Simulation summary

When TiLi4Te3O12 [P2, #3] is calculated with r2SCAN meta-GGA, the mean atomic volume is 11.2 Å³/atom. We ran r2SCAN meta-GGA on LaPd2Zn4 [P42/mnm] and found that its EFG V_zz (La) is -8.74 ×10²¹ V/m², its η of the EFG at La is 0.08, its magnitude of the La quadrupole coupling constant is 43.5 MHz, its La NQR frequency ν_NQR (highest line) is 9.32 MHz, its EFG V_zz (Pd) is 15.6 ×10²¹ V/m² and its η of the EFG at Pd is 0.08. When Ga2IrRu [P4/mmm, #123] is calculated with r2SCAN meta-GGA, the D(E_F) is 0.33 per eV per atom. We ran r2SCAN shifted to the HSE06 gap on SnZrSrRaO6 [F-43m, #216] and found that its direct absorption onset at α = 10 μm⁻¹ is 6.44 eV, its direct absorption coefficient at 589 nm is 0.00 per μm and its ideal solar cell efficiency for a 0.5 μm thick absorber with direct absorption only is 0.0 %. When C10H12Cl4MnN2 [P-1, #2] is calculated with HSE06 hybrid DFT, the theoretical smallest direct gap is 3.61 eV. When NpLi4O5 [I4/m, #87] is calculated with r2SCAN+U, the EFG V_zz (Li) is -0.064 ×10²¹ V/m², the η of the EFG at Li is 0.66, the magnitude of the Li quadrupole coupling constant is 0.062 MHz and the Li NQR frequency ν_NQR (highest line) is 0.033 MHz. When ZnIrRu [I4mm, #107] is calculated with r2SCAN meta-GGA, the magnitude of the Zn quadrupole coupling constant is 11.9 MHz and the Zn NQR frequency ν_NQR (highest line) is 3.58 MHz. We ran r2SCAN + SOC on Be2HgTl2F8 [R-3m, #166] and found that its valence-band spin splitting is 0.00 meV, its valence-band spin-splitting coefficient α is 0.00 eV Å, its CB spin splitting is 0.00 meV and its conduction-band spin-splitting constant α is 0.00 eV Å. We ran r2SCAN meta-GGA on CsCl-type RuV and found that its T_Curie is 467 K, its mean-field critical temperature is 531 K, its Curie–Weiss θ is 531 K and its bandwidth of spin-wave excitations is 699 meV. We ran r2SCAN+rVV10 on the 121Sb Mössbauer resonance in TlK2SbI6 [R3, #146] and found that its Sb IS vs. InSb is -8.38 mm/s, its quadrupolar coupling constant at the Sb nucleus is -0.05 mm/s, its EFG V_zz (Sb) is 0.112 ×10²¹ V/m² and its η of the EFG at Sb is 0.00. We ran r2SCAN meta-GGA on VCrCoPt [Pmmm] and found that its ΔE_f is -0.23 eV atom⁻¹. We ran r2SCAN+U+rVV10 on VBaLiCl6 [P312, #149] and found that its mean atomic volume is 26.3 Å³/atom. When GaAg3Sr2 [Pmm2, #25] is calculated with r2SCAN meta-GGA, the modulus of rigidity is 14.9 GPa, the Young's modulus is 40.0 GPa, the Poisson's ratio ν is 0.34, the ρ is 6.00 g/cm³, the bulk modulus (K) is 37.4 GPa and the universal anisotropy is 0.58. We ran r2SCAN meta-GGA on Ca2Au4Al3Ge [P-4m2] and found that its interband imaginary permittivity ε″ at 3 eV is 5.4 and its interband imaginary permittivity ε″ at 5 eV is 5.5. When Y2Pt3GeSi4 [P-4m2] is calculated with r2SCAN meta-GGA, the lightness in the CIE L*a*b* color space is 77, the a* (CIELAB colour) is 1, the CIELAB b* is 1 and the CIELAB chroma C* is 1. We ran r2SCAN+rVV10 on In2AgSe4 [P-42m, #111] and found that its lightness in the CIE L*a*b* color space is 48, its a* (CIELAB colour) is -1, its CIELAB b* is -10 and its CIELAB chroma C* is 10.